Computed values

formula & system & theory & remark & log10 of the site-normalized net reaction rate in s⁻¹ at 150 °C, with competing channels neglected & log10 of the site-normalized net reaction rate in s⁻¹ at 250 °C, with competing channels neglected & log10 of the site-normalized net reaction rate in s⁻¹ at 350 °C, with competing channels neglected \\
\hline
amorphous SiO2 with a methylated surface, used as a model of SiOCH, having 2.8 Si-CH3 and 1.4 OH per square nanometer & reaction [CHO2]* + Ru(tmm)(CO)3 → [CHO2]Ru(tmm)(CO)2* + CO (Ru(tmm)(CO)3 = tricarbonyl(trimethylenemethane)ruthenium) at a full inhibitor layer of HCOOH (bound by HCOOH + OH* → CHO2* + H2O; 1.4 per nm²), less one molecule per cell,, surface cell area 1.45 nm², p = 10 Pa & transition-state theory on rev-vdW-DF2//r²SCAN+rVV10 & not checked against measurements; from a constrained structure, not a true saddle; one patch of a glass that a learned potential made; the slab may have a lower form; with estimated vibrations & -18.6 & -15.1 & -12.8 \\